Simulation summary

PET-OMat-S (machine-learned potential) run on SrVP2 [#139] finished: volume = 20 Å³ per atom
PBE run on CdSb [#61], +1.5% equibiaxial strain in (001), other strain components zero finished: energy relative to the unstrained cell = 3.750 meV/atom, mean in-plane stress, positive in tension = 1.276 GPa